According to PET-OMat-S (machine-learned potential), Zr₃Ti₂VNi₂ (C2) has a ΔH_f of -0.07 eV atom⁻¹.
According to PET-OMat-S (machine-learned potential), Co₅Cu₄ (I4/mmm) has a ΔH_f of 0.13 eV atom⁻¹.
At the DFT-r2SCAN level, Cs₃RhO₄ (I4/mmm) shows a ΔH_f of -1.24 eV atom⁻¹.
According to DFT-r2SCAN, WCo₄ (I4/m) (remark: doubtful: it includes the strain energy of another functional's geometry) has a ΔH_f of 0.13 eV atom⁻¹.
At the MACE-MPA-0 (machine-learned potential) level, In₃AlAs₂Sb₂ (P-4m2) shows a ΔH_f of -0.20 eV atom⁻¹.
At the rev-vdW-DF2 level, Sn2SBr2 (R-3m) shows a ΔH_f of -0.81 eV atom⁻¹.
According to DFT-r2SCAN, NiPt₄Ag₃ (P3m1) (remark: doubtful: it includes the strain energy of another functional's geometry) has a ΔH_f of 0.06 eV atom⁻¹.
According to TM, Sc₆Ru₃Pd₂ (Immm) (remark: doubtful: it includes the strain energy of another functional's geometry) has a ΔH_f of -0.55 eV atom⁻¹.
According to DFT-r2SCAN, ZrTaBSn (P3m1) has a ΔH_f of -0.54 eV atom⁻¹.
At the DFT-r2SCAN level, LaGd₃Cd₁₂ (P-6m2) shows a ΔH_f of -0.30 eV atom⁻¹.
According to PET-MAD-S 1.6 (machine-learned potential), Li2PbF6 (R3) has a ΔH_f of -2.60 eV atom⁻¹.
According to MACE-MPA-0 (machine-learned potential), AlTa₂W₅ (Pm) has a ΔH_f of -0.01 eV atom⁻¹.
According to DFT-r2SCAN, BaAu₂Si (P6₃/mmc) has a ΔH_f of -0.48 eV atom⁻¹.
At the DFT-PBEsol level, TaZnAl2 (I4/mmm) shows a ΔH_f of -0.19 eV atom⁻¹.
According to WC, Ba₃Ag₂P₄ (C2/m) (remark: doubtful: it includes the strain energy of another functional's geometry) has a ΔH_f of -0.76 eV atom⁻¹.
According to TM, In₅Sn₃ (P4/mmm) has a ΔH_f of -0.04 eV atom⁻¹.
According to DFT (LDA), NbW₄Cr₅ (P4/mmm) has a ΔH_f of 0.04 eV atom⁻¹.
At the DFT-r2SCAN level, AgCu4CoSn2 (Pmm2) shows a ΔH_f of 0.13 eV atom⁻¹.
According to DFT (LDA), Ti₂Ru (P-3m1) (remark: doubtful: it includes the strain energy of another functional's geometry) has a ΔH_f of -0.46 eV atom⁻¹.
According to DFT-PBEsol, Tl₃ErV₂O₈ (P-3m1) has a ΔH_f of -2.13 eV atom⁻¹.
According to r²SCAN+rVV10, IrCuS₄ (Cmmm) has a ΔH_f of -0.11 eV atom⁻¹.
According to DFT-HSE06, Hg₂Cd₂S₃Se (P4/mmm) (remark: doubtful: it includes the strain energy of another functional's geometry) has a ΔH_f of -0.30 eV atom⁻¹.
According to MS1, NiMo₅Ir₂ (P-4m2) (remark: doubtful: it includes the strain energy of another functional's geometry) has a ΔH_f of -0.05 eV atom⁻¹.
At the DFT-r2SCAN level, Ba₂Ga₇Sn (P-4m2) shows a ΔH_f of -0.48 eV atom⁻¹.